Calculated properties

Crystal, System, Method, Remark, "Log10 of the equilibrium fractional coverage by the intact molecule, ignoring reactions (250 °C)"
bare Ru(0001), "tricarbonyl(trimethylenemethane)ruthenium adsorbed on a full inhibitor layer of acetone (bound by acetone → C3H5O* + ½ H2; 4.4 per nm²), 1.57 nm² cell, gas at 10 Pa", transition-state theory on rev-vdW-DF2//r2SCAN+rVV10, not checked against measurements; it binds more strongly between the inhibitors; rates may be too high at low temperature; with estimated vibrations, -8.6
bare W(110), "tetrakis(dimethylamido)zirconium adsorbed on a full inhibitor layer of aniline (bound by aniline → C6H6N* + ½ H2; 2.7 per nm²), less one molecule per cell,, 1.48 nm² cell, gas at 10 Pa", transition-state theory on r2SCAN+rVV10, not checked against measurements; its electronic state is in doubt; with estimated vibrations, -5.9